DFT results

Calculations on a Si dangling bond (backed by three Si) near the interface of Al2O3 on Si(001) (0.9 Å into the Si from interface 1, the upper (001) face of Si against Al2O3, total charge 0, reaction: Si• + NH3 → Si-NH2 + H) with RPBE (remark: one path at one site in one model; the bonds that change differ from those named; the released atom ends up bonded, not free; not checked against measurements) yield a forward barrier of 1.72 eV.